r²SCAN+U gives Ba2FeTeO6 (space group I4/mmm) a mn* parallel to the (001) plane of 0.33 mₑ and an electron m* (∥ c) of 0.38 mₑ.

r2SCAN meta-GGA predicts that ZnTi(SO4)3 (space group R3c) has a shear modulus G of 33.4 GPa, a Young's modulus of 86.3 GPa, a Poisson's ratio (μ) of 0.29, a volumetric mass density of 2.89 g/cm^3, a bulk modulus of 59.6 GPa and a universal anisotropy index (5G_V/GR + KV/KR − 6) of 2.3.

r2SCAN meta-GGA gives Cu2Al (space group Cmcm) a reflectivity at 450 nm of 50 %, a reflectivity at 550 nm of 44 %, a reflectivity at 633 nm of 67 % and a reflectivity at 650 nm of 70 %.

r2SCAN meta-GGA gives Sr2RhPaO6 (space group Fm-3m) a highest O NQR frequency of 0.852 MHz.

r2SCAN meta-GGA gives La2PdPt3Ga2 (space group P3m1) a shear modulus G of 34.9 GPa, a Young's modulus of 94.4 GPa, a Poisson's ratio (μ) of 0.35, a volumetric mass density of 11.1 g/cm^3, a bulk modulus of 102 GPa and a universal anisotropy index (5G_V/GR + KV/KR − 6) of 0.24.

r²SCAN+U predicts that Sr5Fe4MoO15 (space group C2/m) has a Fe 3d PDOS per atom integrated over occupied states of 5.6, an occupied Fe 3d band centre relative to the VBM of -5.74 eV, a Mo 4d PDOS per atom integrated over occupied states of 3.3, an occupied Mo 4d band centre relative to the VBM of -5.22 eV, an O 2p PDOS per atom integrated over occupied states of 5.1 and an occupied O 2p band centre relative to the VBM of -2.73 eV.

r²SCAN+rVV10 gives SrCe5P6 (space group C2/m) a volume per atom of 26 Å3/atom.

r²SCAN+rVV10 predicts that Rb2ZnTe2 (space group Ibam) has a main component Vzz of the EFG tensor at Rb of 1.92 ×10²¹ V/m², an EFG asymmetry (Rb) of 0.99, a magnitude of CQ(Rb) of 6.19 MHz, a highest Rb NQR frequency of 3.57 MHz, a main component Vzz of the EFG tensor at Zn of 0.68 ×10²¹ V/m² and an EFG asymmetry (Zn) of 0.70.

r2SCAN meta-GGA gives Ta6PtSn (space group Pm-3) a Ta 5d PDOS per atom integrated over occupied states of 4.1, an occupied Ta 5d band center relative to the Fermi level of -2.32 eV, a Pt 5d PDOS per atom integrated over occupied states of 8.7, an occupied Pt 5d band center relative to the Fermi level of -4.41 eV, a Sn 5s PDOS per atom integrated over occupied states of 1.2 and an occupied Sn 5s band center relative to the Fermi level of -9.04 eV.

r2SCAN meta-GGA gives Sn-119 Moessbauer spectrometry of Li2ZnSn (space group Fm-3m) an isomer shift (IS) at the Sn site relative to CaSnO3 or SnO2 of 2.14 mm/s and a quadrupole splitting ΔEQ of Sn of 0.00 mm/s.

r2SCAN meta-GGA gives Ba2LaMg9 (space group R-3m) a DOS at EF of 0.81 per eV per atom.

r2SCAN meta-GGA predicts that HfTiIr2Sb2 (space group Pm) has a single-crystal elastic constant C46 of -0.2 GPa.

r²SCAN+rVV10 predicts that TlSO2Cl (space group P21) has a DOS effective mass md* of the conduction band of 4.6 mₑ, an effective density of states in the conduction band at 300 K of 2.5e+20 per cm³, a CB1–CB2 separation of 0.09 eV, an effective mass of holes of 2.7 mₑ, a DOS effective mass m*_DOS (holes) of 5.5 mₑ and a hole effective density of states (Nv) at 300 K of 3.3e+20 per cm³.

HSE06 hybrid DFT gives Zr5Te4 (space group I4/m) a calculated bandgap of 0.0 eV.

r²SCAN+rVV10 gives Ba8NiAg2 (space group C2/m) a Ba 5p PDOS per atom integrated over occupied states of 6.0, an occupied Ba 5p band center relative to the Fermi level of -14.51 eV, a Ni 3d PDOS per atom integrated over occupied states of 9.2, an occupied Ni 3d band center relative to the Fermi level of -1.66 eV, an Ag 4d PDOS per atom integrated over occupied states of 9.9 and an occupied Ag 4d band center relative to the Fermi level of -5.01 eV.

r²SCAN+rVV10 predicts that RbCdIrCl6 (space group P312) has a shear modulus G of 8.3 GPa, a Young's modulus of 22.0 GPa, a Poisson's ratio (μ) of 0.33, a volumetric mass density of 3.84 g/cm^3, a bulk modulus of 19.6 GPa and a universal anisotropy index (5G_V/GR + KV/KR − 6) of 1.5.